First-principles data

hydroxylated (-111) face of monoclinic-phase HfO$_2$ bearing 2.3 terminal and 2.3 bridging OH groups per square nanometer, surface Hf atom (bonded to 6 O, and to Cl of the adsorbate; 1.6 Å below the adsorbate-free surface's top heavy atom; one of 3 alike) beside intact adsorbed ZrCl4, surface concentration Γ = 0.76 nm⁻² | HSE06 ΔSCF on r²SCAN+rVV10 geometries (remark: its lab check passed, but had no case like this; at best metastable, as a reacted form is lower; a bond of the surface opens; less sure for a transition metal in a compound) | ΔE$_B$(Hf 4f7/2) relative to the substrate line: 0.21 eV